Calculated properties

Within DFT-PBE, hafnium titanate in P2/c, monoclinic (uniaxial ε_[001] = +1%, ε⊥ = 0) (remark: doubtful: the differences between the cells may be largely numerical noise or rounding) is found to have a CBM effective mass of 3.24 m₀.
MgCdSn2O4 in Pm, monoclinic was studied in PBE+D3(BJ), where its CBM effective mass equals 0.43 m₀.
Within DFT-PBE, Mg3ZnSi2O8 in R-3m, rhombohedral (biaxially strained by +1.6% in the (0001) plane) is found to have a CBM effective mass of 0.34 m₀.
Within DFT-PBEsol, Mg2SnSiN4 in I-4 (-3% biaxial strain in the (100) plane) is found to have a CBM effective mass of 0.27 m₀.
thallium cadmium triiodide in Cmcm, orthorhombic was studied in DFT-r2SCAN (remark: doubtful), where its CBM effective mass equals 1.20 m₀.
Cd3MgSn2O8 in Pm, monoclinic (biaxially strained by -2% in the (100) plane) was studied in DFT-PBEsol, where its CBM effective mass equals 0.18 m₀.
Within DFT-PBEsol, CsIF2 in R-3m is found to have a CBM effective mass of 0.95 m₀.
Cs2SnGeBr6 in P4/m (+2.4% biaxial strain in the (100) plane) was studied in DFT (LDA), where its CBM effective mass equals 0.10 m₀.
anatase-type ZrO2 in I41/amd was studied in DFT (LDA), where its CBM effective mass equals 0.60 m₀.
Cd2SSe in Cm (+1% biaxial strain in the (100) plane, other dimensions held) was studied in DFT-PBE, where its CBM effective mass equals 0.08 m₀.
Within DFT-PBE, Ti3SnO8 in C2/m, monoclinic (biaxially strained by +2.4% in the (001) plane) is found to have a CBM effective mass of 0.72 m₀.
GeHf5N8 in I-4 was studied in mBJ, where its CBM effective mass equals 0.87 m₀.